Computed values

formula	symmetry	theory	volumetric mass density [g/cm3]	energy above the convex hull of competing phases [meV/atom]	cohesive energy of the solid [eV/atom]
CaF<sub>5</sub>Li<sub>3</sub>	Cmcm	DFT (r2SCAN)	2.97	62	4.71